Calculated properties

[r2SCAN] NaThPd6 (space group P4/mmm), (101) face: E_surf = 1.33 J m-2
[r2SCAN] Mn5Rh4Au4Sn (space group P4/nmm): ρ = 12.12 g cm⁻³, signed distance to the hull of all other phases (positive above) = 10 meV atom⁻¹, cohesion energy = 4.34 eV/atom, density of states at the Fermi level = 0.28 per eV per atom